formula  space group  case  theory  remark  result
gas-phase dissociative ionization e⁻ + GaCl2(NEt2) → GaCl(NEt2) + Cl⁺ + 2 e⁻  -  -  PBE0-D3(BJ)//ωB97X-D3(BJ)  not checked against measurements  thermochemical threshold energy at 0 K 17.25 eV
gas-phase reaction RhCl(PF3)2 → Rh(PF3)2 + Cl  -  -  PBE0-D3(BJ)  not checked against measurements  bond dissociation enthalpy at 298 K 356.7 kJ/mol; reaction entropy at 298 K and 1 bar 139 J/(mol K)
(Li, Ta)-codoped w-AlN with Li on 16.7% and Ta on 16.7% of cation sites  -  stress-free, one quasi-random Al32Li8Ta8N48 cell, single domain  DFT-LDA  not checked against measurements  elastic constant C11 282 GPa; elastic constant C12 145 GPa; elastic constant C13 134 GPa; elastic constant C33 121 GPa; elastic constant C44 108 GPa
gaseous TaF5(OMe2)⁺  -  doublet, in loosely held pieces, cation of: (dimethyl ether)pentafluorotantalum  ωB97X-D3(BJ)  -  Hirshfeld charge on the Ta atom 1.07 e; least positive Hirshfeld charge on one F atom -0.26 e; most positive Hirshfeld charge on one F atom -0.17 e; Hirshfeld spin population on the Ta atom 0.00; Hirshfeld spin population on each F atom 0.00
solid Pd(C8H8NO)2 (C8H8NO has SMILES CC([O-])=Cc1ccccn1)  -  molecular crystal, space group P21/c, 2 formula units per primitive cell  rev-vdW-DF2  this method missed its lab check on differences between like compounds  change in zero-point energy on sublimation -3.1 kJ/mol
the gas-phase reaction Mo(CH2CHCH2)Cp(CO)2 → Mo(CH2CHCH2)(CO)2 + Cp  -  -  a collision-limit estimate on ωB97M-V//PBE0-D3(BJ) with Lindemann falloff  not checked against measurements; a ground state's spin is unsure  log10 of an upper bound on the rate constant in s⁻¹ (300 °C, in 100 Pa of N2) -22.1
polar orthorhombic (Pca21) ZrO2 with In on 12.5% of the cation sites and Nb on 12.5% of the cation sites  -  stress-free, one quasi-random Zr24In4Nb4O64 cell, single domain, axis 1 the long one and 3 along the polarization as counted from fluorite  HSE06 hybrid DFT  not checked against measurements  elastic constant C11 221 GPa; elastic constant C22 364 GPa; elastic constant C33 361 GPa; elastic constant C23 115 GPa; elastic constant C13 49 GPa; elastic constant C12 82 GPa
solid Cu(hfac)2  -  molecular crystal, space group P-1, 1 formula unit per primitive cell  rev-vdW-DF2  -  mean Cu-O bond length 1.939 Å; shortest intermolecular F-C contact 3.00 Å; shortest intermolecular F-H contact 2.44 Å; shortest intermolecular F-F contact 2.91 Å; shortest intermolecular Cu-F contact 2.77 Å
the gas-phase ion-pair formation e⁻ + CuHCl → CuCl⁺ + H⁻ + e⁻  -  -  r2SCAN-D4//ωB97X-D3(BJ)  not checked against measurements  thermochemical threshold energy at 0 K 10.86 eV
aqueous conversion of [Al(C6H4O2)2(H2O)2]⁻ (octahedral, singlet, ligand bound by 4 phenolic O) to [Al(C6H4O2)2(H2O)]⁻ (trigonal bipyramidal, singlet, ligand bound by 4 phenolic O)  -  balanced by liquid water; ligand, in any protonation state: catecholate  ωB97M-V/SMD//B3LYP-D4 with no outer waters  not checked against measurements  standard Gibbs energy change at 25 °C -0.4 kJ/mol
amorphous In-Ga-Zn-O (In:Ga:Zn = 3:1:2)  -  O atom (of a hydroxyl; neighbours Ga at 1.89 Å (which has 4 O), In at 2.13 Å (5 O); H at 0.977 Å; 0.98 Å from the defect) at interstitial H (charge -1; as a hydroxyl; nearest metals Ga at 2.4 Å, In at 2.6 Å, In at 2.7 Å, Zn at 3.3 Å and In at 3.6 Å)  r2SCAN meta-GGA  such values missed their lab check; a learned potential made the glass; it may ionize in a larger cell; metals trap two of the electrons, and in HSE06 such forms are almost never as stable as charge +1  quadrupole coupling C_Q of ¹⁷O 7.74 MHz; field-gradient asymmetry η 0.69
palladium silicide (Pd2Si)  P-62m  Pd–Si vacancy pair  r2SCAN meta-GGA  this method missed its lab check on diffusion in compounds; a lower path may exist; may depend on the cell's size; the crystal distorts easily, so it may depend on the cell  migration barrier (in the basal plane) 0.85 eV; activation energy of diffusion, formation plus migration (in the basal plane, stoichiometric crystal at 300 °C) 3.08 eV; migration barrier counted from the lowest metastable state on its path (in the basal plane) 0.77 eV; migration barrier (along c) 0.44 eV; activation energy of diffusion, formation plus migration (along c, stoichiometric crystal at 300 °C) 2.66 eV; migration barrier counted from the lowest metastable state on its path (along c) 0.41 eV
isolated neutral Cs–Ta atom pair  -  lowest electronic state found, relative to the separate atoms  scalar-relativistic Hartree-Fock  not checked against measurements; lacks spin-orbit coupling, which matters here  interaction energy (2 Å apart) 8.194 eV; interaction energy (2.2 Å apart) 4.041 eV; interaction energy (2.4 Å apart) 2.098 eV; interaction energy (2.6 Å apart) 1.193 eV; interaction energy (2.8 Å apart) 0.755 eV
m-ZrO2 (100) slab in vacuum (P21/c, 6 cation layers)  -  with 2 H2O taken up on each face per 28 Å² cell  PBEsol on r2SCAN+rVV10 geometries  the same calculation in r2SCAN+rVV10 missed its lab check  surface energy (mean of both faces, relative to the crystal and free H2O at 0 K) -0.24 J/m²; energy change from the bare film (per H2O taken up, negative if favorable) -1.588 eV
loss of one Cl atom from adsorbed Ti(NH3)Cl3 to the N/Ti-terminated TiN(100) surface, leaving Ti(NH3)Cl2* and Cl*  -  -  harmonic transition-state theory on RPBE//rev-vdW-DF2  -  log10 of the forward rate constant in s⁻¹ (200 °C) 6.0; log10 of the forward rate constant in s⁻¹ (300 °C) 7.3; log10 of the forward rate constant in s⁻¹ (400 °C) 8.3
alpha-germanium  -  boron interstitial (B_i), charge +1  HSE06 hybrid DFT  from a small supercell, whose images affect the defect strongly  distance from B to Ge (the nearest Ge) 2.14 Å; stretching force constant between B and Ge (the nearest Ge) 6.4 eV/Å²; distance from B to Ge (the 2nd nearest Ge) 2.18 Å; stretching force constant between B and Ge (the 2nd nearest Ge) 5.3 eV/Å²; distance from B to Ge (the 3rd to 5th nearest Ge) 2.34 Å; stretching force constant between B and Ge (the 3rd to 5th nearest Ge) 2.1 eV/Å²
beta-silicon nitride  -  phosphorus-phosphorus pair (PSi–PSi), charge 0, Cs symmetry, local vibrational mode: the 2nd highest of 4, mostly of atoms other than the defect's P, in a phonon gap  r2SCAN meta-GGA  its lab check passed, but had no case like this  harmonic wavenumber 832 cm-1
a-HfO2 slab with 6.7 surface OH per nm²  -  reaction Hf(NEtMe)4 → HfC12H32N4(H)* (in which the surface's O-H bond parts, with what it took from the surface in brackets; Hf(NEtMe)4 = tetrakis(ethylmethylamido)hafnium) at a full inhibitor layer of butylphosphonic acid (bound by BuPO3H2 + OH* → PC4H10O3* + H2O; 3.3 per nm²), less one molecule per cell,, 1.19 nm² cell  rev-vdW-DF2//r2SCAN+rVV10  not checked against measurements; from a constrained structure, not a true saddle; one patch of a glass that a learned potential made  transition-state energy (relative to the separated reactants) -1.14 eV; shift of the transition-state energy by the inhibitor (inhibited less uninhibited surface, each at its best site) 0.08 eV
WF6 adsorbed on fluorinated wurtzite ZnO(10-10), with 11.9 F per nm²  -  coverage 0.75 per nm², reacted: split into WF5 (on O and Zn) and F (on Zn), 1 W-F bond opened  ωB97M-V//r2SCAN+rVV10  not checked against measurements; the surface is metastable, as it has a lower form; other products may be lower  reactive adsorption energy from the gas (negative if exothermic) -1.19 eV
gas-phase dissociative ionization e⁻ + ZnMe(iBu) → ZnMe⁺ + iBu + 2 e⁻  -  -  ωB97M-V//ωB97X-D3(BJ)  not checked against measurements  thermochemical threshold energy at 0 K 10.25 eV
O diffusion in bulk Mo  -  -  r2SCAN meta-GGA  this method missed its lab check; the saddle lies below the minimum in this method, so it's no true barrier  activation energy including any defect formation -0.02 eV
symmetric tilt grain boundary (107)[010] of C11b-type WSi2  -  -  LAK + Landauer transport  the same calculation in r2SCAN missed its lab check on pure metals' clean boundaries; sensitive to the cell, as the crystal has few channels  specific resistance 10.4 fΩ m²; mean electron reflection probability 59.4 %; Landauer conductance per area 0.05736 ×10¹⁵ S/m²
gas-phase reaction SiHCl3 + H2O → SiCl3(OH) + H2  -  -  CCSD(T)//PBE0-D3(BJ)  -  reaction enthalpy at 298 K -95.0 kJ/mol
cristobalite-like germanium diselenide  I-42d  chromium substituting for germanium (CrGe)  HSE06 hybrid DFT  -  distance from the Cr atom to its nearest neighbour, Se (charge +1) 2.30 Å; displacement of the Cr atom from the lattice site (charge +1) 0.01 Å; distance from the Cr atom to its nearest neighbour, Se (charge 0) 2.33 Å; displacement of the Cr atom from the lattice site (charge 0) 0.01 Å; distance from the Cr atom to its nearest neighbour, Se (charge -1) 2.39 Å; displacement of the Cr atom from the lattice site (charge -1) 0.22 Å
fcc rhodium  -  vacancy-assisted diffusion of substitutional silicon on rhodium sites, path: the lowest for long-range travel  DFT (PBEsol)  this method missed its lab check  lowest principal value of the saddle's elastic dipole less the ground state's orientation average (positive if it expands the crystal) -0.5 eV; middle principal value of the saddle's elastic dipole less the ground state's orientation average (positive if it expands the crystal) 2.5 eV; highest principal value of the saddle's elastic dipole less the ground state's orientation average (positive if it expands the crystal) 11.1 eV
rutile-phase TiO2 doped substitutionally with 2 Y in place of Ti and interstitially with 2 H per 8 formula units  -  lowest arrangement found, stress-free, space group Ima2  DD-PBE0 on r2SCAN+rVV10 geometries  not checked against measurements  calculated band gap 4.07 eV
tetragonal HfO2 (P42/nmc) with cation sites 12.5% occupied by W and 6.25% vacant as charge compensation  -  stress-free, one quasi-random Hf26W4O64 cell  r2SCAN meta-GGA  the same calculation in r2SCAN+rVV10 missed its lab check; the tetragonal cell is distorted, and is tetragonal only on average  energy relative to the polar Pca21 phase 20.7 meV per formula unit
Hf(CH3O)4 + AlH3 → HfH(CH3O)3 + AlH2(CH3O) TS (ligand exchange, gas phase)  -  singlet path, step 2 of 2  ωB97X-D3(BJ)  -  Hf-O distance (bond that the reaction breaks) 3.57 Å; Hf-O Mayer bond order (bond that the reaction breaks) 0.03; Al-H distance (bond that the reaction breaks) 1.70 Å; Al-H Mayer bond order (bond that the reaction breaks) 0.52; Hf-H distance (bond that the reaction forms) 2.05 Å; Hf-H Mayer bond order (bond that the reaction forms) 0.41
HfF4(100) with an extra HfF4 formula unit  -  reaction Hf* + 4 F* + 2 HCl(g) → HfF2Cl2(g) + 2 HF(g) at the added Hf atom (originally bonded to 6 F), 1.52 nm² cell  r2SCAN+rVV10  this method missed its lab check on which materials etch  overall reaction energy per atom removed 2.48 eV
silica (SiO2)  -  Si recoil, α-quartz structure, bonded to 4 O, 180-atom cell at 0 K, kicked about 3° off the line of one of its bonds, towards that neighbour, 3° from pointing at a bonded neighbour, 109° from the c axis, on a line that passes 0.1 Å from the O atom 1.6 Å ahead  r2SCAN molecular dynamics  this method missed its lab check in oxides  threshold displacement energy (for any lasting damage) 28.4 eV; threshold displacement energy (for a Frenkel pair, not necessarily of the struck atom) 28.4 eV
Lu2Ni3Si5  Ibam  r2SCAN structure, axes c < a < b  r2SCAN + Boltzmann transport with a constant mean free path  this method missed its lab check  ordinary weak-field Hall coefficient at 295 K (negative if electron-like) (field along a) 6.87 ×10⁻¹⁰ m³/C; ordinary weak-field Hall coefficient at 295 K (negative if electron-like) (field along b) 8.13 ×10⁻¹⁰ m³/C; ordinary weak-field Hall coefficient at 295 K (negative if electron-like) (field along c) 9.76 ×10⁻¹⁰ m³/C; ordinary weak-field Hall coefficient at 295 K (negative if electron-like) (averaged over directions) 8.25 ×10⁻¹⁰ m³/C
Pca2₁ HfO2 with Y on 3.12% and Nb on 3.12% of the cation sites  -  stress-free, one quasi-random Hf30YNbO64 cell, uniform polarization reversal with oxygen crossing the cation planes, through Pbcm  r2SCAN+rVV10  -  volume per cation site (at the transition state) 32.41 Å³; calculated band gap (at the transition state) 3.73 eV